Calculated properties

According to LAK with a full core hole on r2SCAN geometries, an O atom (neighbours Ga at 1.83 Å (which has 4 O), Zn at 1.90 Å (3 O), Zn at 2.01 Å (4 O); 2.82 Å from the defect) at an O vacancy (charge 0; the missing O was bonded to 1 Ga and 3 Zn; nearest metals Zn at 1.5 Å, Ga at 1.7 Å, Zn at 2.0 Å, Zn at 3.1 Å and Zn at 3.2 Å) in a-GaZnO (Ga:Zn = 1:2) (remark: such values missed their lab check; a learned potential made the glass) has an O K-edge XANES onset shift (same atom, with defect minus without) of -1.06 eV and an O K-edge XAS spectral centroid relative to that of the same atom in the absence of the defect of -0.02 eV.

At the r2SCAN with a full core hole level, an O atom (neighbours Ga at 1.87 Å (which has 4 O), In at 2.11 Å (5 O), In at 2.19 Å (6 O); 2.53 Å from the defect) at an O vacancy (charge +2; the missing O was bonded to 3 Ga; nearest metals Ga at 1.9 Å, Ga at 2.2 Å, Ga at 2.6 Å, In at 2.8 Å and Ga at 3.1 Å) in a-InGaO (In:Ga = 1:2) (remark: such values missed their lab check; a learned potential made the glass; includes a lasting rearrangement of the glass) shows an O K-edge XANES onset shift (same atom, with defect minus without) of 0.00 eV and an O K-edge XAS spectral centroid relative to that of the same atom in the absence of the defect of -0.32 eV.

At the LAK with a full core hole on r2SCAN geometries level, an O atom (neighbours Ga at 1.88 Å (which has 4 O), Ga at 1.88 Å (4 O), Ga at 1.94 Å (4 O); 2.22 Å from the defect) at an O vacancy (charge +2; the missing O was bonded to 2 In and 2 Ga; nearest metals Ga at 1.7 Å, Ga at 2.2 Å, In at 2.5 Å, In at 2.9 Å and Ga at 3.1 Å) in amorphous In-Ga oxide (In:Ga = 1:5) (remark: such values missed their lab check; a learned potential made the glass; includes a lasting rearrangement of the glass) shows an O K-edge XANES onset shift (same atom, with defect minus without) of 0.61 eV and an O K-edge XAS spectral centroid relative to that of the same atom in the absence of the defect of -0.05 eV.

According to r2SCAN with half a core hole, an O atom (neighbours Ga at 1.81 Å (which has 4 O), Zn at 1.99 Å (4 O), In at 2.17 Å (5 O); 2.47 Å from the defect) at an O vacancy (charge +2; the missing O was bonded to 2 In, 1 Ga and 1 Zn; nearest metals Zn at 2.3 Å, In at 2.5 Å, In at 2.7 Å, Ga at 2.9 Å and In at 3.1 Å) in a-InGaZnO (In:Ga:Zn = 3:1:1) (remark: such values missed their lab check; a learned potential made the glass) has an O K-edge XANES onset shift (same atom, with defect minus without) of 0.02 eV and an O K-edge XAS spectral centroid relative to that of the same atom in the absence of the defect of -0.11 eV.

At the r2SCAN with a full core hole level, an O atom (of a hydroxyl; neighbours Zn at 1.95 Å (which has 4 O), Zn at 2.07 Å (4 O), Zn at 2.17 Å (4 O); H at 1.011 Å; 1.01 Å from the defect) at interstitial H (charge +1; as a hydroxyl; nearest metals Zn at 2.3 Å, Zn at 2.4 Å, Zn at 2.8 Å, Zn at 2.8 Å and Zn at 2.8 Å) in a-InZnO (In:Zn = 1:5) (remark: such values missed their lab check; a learned potential made the glass) shows an O K-edge XANES onset shift (same atom, with defect minus without) of 1.64 eV and an O K-edge XAS spectral centroid relative to that of the same atom in the absence of the defect of 1.21 eV.

At the r2SCAN with half a core hole level, an O atom (neighbours Ga at 1.83 Å (which has 4 O), Ga at 1.87 Å (4 O), Ga at 2.18 Å (6 O); 2.01 Å from the defect) at an O vacancy (charge +2; the missing O was bonded to 2 Ga and 1 Zn; nearest metals Zn at 1.6 Å, Ga at 2.2 Å, Ga at 2.6 Å, Zn at 3.2 Å and Ga at 3.3 Å) in a-GaZnO (Ga:Zn = 1:1) (remark: such values missed their lab check; a learned potential made the glass; includes a lasting rearrangement of the glass) shows an O K-edge XANES onset shift (same atom, with defect minus without) of 0.49 eV and an O K-edge XAS spectral centroid relative to that of the same atom in the absence of the defect of -0.36 eV.

At the r2SCAN with half a core hole level, an O atom (neighbours Ga at 1.92 Å (which has 5 O), Zn at 1.97 Å (3 O), In at 2.30 Å (5 O), In at 2.37 Å (6 O); 3.67 Å from the defect) at an O vacancy (charge +2; the missing O was bonded to 1 In, 1 Ga and 1 Zn; nearest metals Zn at 2.3 Å, Zn at 2.8 Å, Ga at 3.0 Å, Ga at 3.0 Å and In at 3.2 Å) in InGaZnO4 quenched into the amorphous state at 3 K ps⁻¹ (remark: such values missed their lab check; a learned potential made the glass) shows an O K-edge XANES onset shift (same atom, with defect minus without) of 0.00 eV and an O K-edge XAS spectral centroid relative to that of the same atom in the absence of the defect of -0.14 eV.

At the LAK with a full core hole on r2SCAN geometries level, an O atom (neighbours Ga at 1.82 Å (which has 4 O), In at 2.17 Å (6 O), Ga at 2.24 Å (5 O); 3.92 Å from the defect) at an O vacancy (charge +2; the missing O was bonded to 2 Ga and 1 Zn; nearest metals Ga at 2.2 Å, Zn at 2.5 Å, Ga at 2.9 Å, Ga at 3.0 Å and Ga at 3.2 Å) in amorphous In-Ga-Zn oxide (In:Ga:Zn = 1:4:1) (remark: such values missed their lab check; a learned potential made the glass; includes a lasting rearrangement of the glass) shows an O K-edge XANES onset shift (same atom, with defect minus without) of -1.17 eV and an O K-edge XAS spectral centroid relative to that of the same atom in the absence of the defect of -0.20 eV.

According to LAK with a full core hole on r2SCAN geometries, a hydroxyl's O at interstitial H (charge +1) in a-InZnO (In:Zn = 2:1) (remark: such values missed their lab check; a learned potential made the glass; some sites aren't minima in HSE06; some sites include a lasting rearrangement of the glass) has a mean change in the O K-edge absorption threshold of each atom on introducing the defect, over the 10 O atoms bonded to 3 In of 2.07 eV, a shift in the O K-edge absorption threshold from that of the same atom with no defect, average of the 3 sites with bonds to 1 indium and 1 zinc atoms of 1.65 eV, a shift in the O K-edge absorption threshold from that of the same atom with no defect, average of the 4 sites with bonds to 1 indium and 2 zinc atoms of 1.80 eV, a mean O K-edge XAS centroid shift over 32 sites, relative to the same atom in the defect-free structure of 1.04 eV, a lowest value over 32 sites of the oxygen K-edge X-ray absorption centroid shift, referenced to the same atom without the defect of 0.69 eV and a shift in the centre of gravity of the O K-edge absorption with respect to the same atom in the absence of the defect, maximum across 32 sites of 1.65 eV.

According to LAK with a full core hole on r2SCAN geometries, an O atom (neighbours Ga at 1.87 Å (which has 4 O), Zn at 1.89 Å (4 O), In at 2.15 Å (6 O), In at 2.20 Å (6 O); 3.97 Å from the defect) at an O vacancy (charge 0; the missing O was bonded to 1 In and 2 Ga; nearest metals In at 1.3 Å, Ga at 1.8 Å, Ga at 2.4 Å, In at 3.3 Å and Zn at 3.5 Å) in a-InGaZnO (In:Ga:Zn = 2:3:1) (remark: such values missed their lab check; a learned potential made the glass) has an O K-edge XANES onset shift (same atom, with defect minus without) of 0.52 eV and an O K-edge XAS spectral centroid relative to that of the same atom in the absence of the defect of 0.01 eV.

At the LAK with a full core hole on r2SCAN geometries level, an O atom (neighbours Ga at 1.81 Å (which has 4 O), In at 2.07 Å (4 O), In at 2.42 Å (6 O); 2.03 Å from the defect) at an O vacancy (charge +2; the missing O was bonded to 1 In and 2 Ga; nearest metals Ga at 2.0 Å, In at 2.4 Å, Ga at 3.0 Å, Ga at 3.1 Å and Ga at 3.2 Å) in amorphous In-Ga-Zn oxide (In:Ga:Zn = 1:2:1) (remark: such values missed their lab check; a learned potential made the glass) shows an O K-edge XANES onset shift (same atom, with defect minus without) of -0.35 eV and an O K-edge XAS spectral centroid relative to that of the same atom in the absence of the defect of -0.23 eV.

According to r2SCAN with half a core hole, an O atom (neighbours Ga at 1.81 Å (which has 4 O), In at 2.07 Å (5 O), In at 2.13 Å (6 O); 3.73 Å from the defect) at an O vacancy (charge 0; the missing O was bonded to 2 In, 1 Ga and 1 Zn; nearest metals Ga at 1.5 Å, In at 2.1 Å, In at 2.6 Å, Zn at 2.9 Å and Zn at 3.0 Å) in a-InGaZnO (In:Ga:Zn = 3:2:1) (remark: such values missed their lab check; a learned potential made the glass) has an O K-edge XANES onset shift (same atom, with defect minus without) of -0.19 eV and an O K-edge XAS spectral centroid relative to that of the same atom in the absence of the defect of 0.23 eV.